Formula, Case, Method, Remark, Minimum Cl-Si distance between adsorbate Cl and surface Si [Å], Minimum B-C distance between adsorbate B and surface C [Å], Largest Δd(B-Cl) on adsorption [Å]
BCl3/4H-SiC(11-20) (bare), "molecular adsorption, coverage 0.93 nm⁻²", r²SCAN+rVV10, "at best metastable, as a reacted form is lower in r2SCAN+rVV10", 2.22, 1.59, 0.270